PBEsol predicts that monoclinic Ge4BiSb3Se10 (Pm) (remark: doubtful: the gap is so narrow that the bands may be crossed or inverted) has a calculated band-gap energy of 0.02 eV.